Simulation summary

crystal, space group, system, theory, remark, result, measured
orthorhombic PtMoGe, Pnma, -, r2SCAN meta-GGA, -, density 13.23 g/cm³; energy above competing phases 172 meV/atom; cohesive energy 5.24 eV/atom; states at Fermi level 0.53 per eV per atom, -
hexagonal Rh3Re2Li, P-6m2, -, GGA-PBEsol, -, phonon-limited resistivity at 300 K along the best direction 12.03 μΩ cm; ratio of the highest to the lowest resistivity by direction 4.85; phonon-limited resistivity at 77 K by Ziman's formula 2.28 μΩ cm; rise of the phonon-limited resistivity with temperature at 300 K 0.37 % per K; Drude lifetime of the electrons at 300 K 8.2 fs; plasma energy in PBEsol 6.05 eV, -
monoclinic OsPdSb2Se2, P2_1, -, GGA-PBEsol, -, density 9.57 g/cm³; states at Fermi level 0.04 per eV per atom, -
rhombohedral Sn5Au4, R3m, "wavelength: 633, thickness: 10", GGA-PBEsol, -, yellowness b* 2; chroma C* 2; share of sunlight that a flat surface absorbs 19 %; transmittance of daylight through a film 10 nm thick 18 %; width of the hyperbolic range of photon energy 0.00 eV; contrast of the reflectance between polarisations at 633 nm 1 points, -
Zn2PtTe2I4, P-3m1, -, "r2SCAN, averaged at 300 K", -, mean hole mass 1.08 mₑ, -
cubic ZrFeSe, F-43m, -, r2SCAN meta-GGA, without LO-TO splitting, highest zone-center phonon 245 cm⁻¹, -
Sr2Ca2SnS5, C2, -, r2SCAN meta-GGA, -, volume 25.5 Å³ per atom, -
orthorhombic OsS2, Pnnm, -, r2SCAN meta-GGA, -, formation energy -0.47 eV per atom, "OsS2 (cubic, Pa-3): formation enthalpy -145 kJ/mol (298 K)"
orthorhombic CuSrSF, Cmme, -, r2SCAN meta-GGA, -, density 4.61 g/cm³; energy above competing phases 21 meV/atom; cohesive energy 4.67 eV/atom, -
trigonal PbCs2GeBr6, P-3m1, -, r2SCAN+rVV10, -, magnetic moment 0.00 μB per atom, -
monoclinic Cs2SbO6As, P2_1/m, -, r2SCAN meta-GGA, -, formation energy -1.76 eV per atom, -
galenobismutite (Bi2PbS4), -, -, r2SCAN+rVV10, -, density 7.15 g/cm³; energy above competing phases -3 meV/atom; cohesive energy 3.45 eV/atom, density 7.04 g/cm³ (galenobismutite)